Formula; Space group; System; Theory; Result
MnC2O6; #148; isolated sheet, number of layers: 1; HSE06; largest spin moment on one atom 2.822 μB
LaPd5Ag2 (100); #139; 6.2 Å thick film; PBEsol; computed band gap 0.00 eV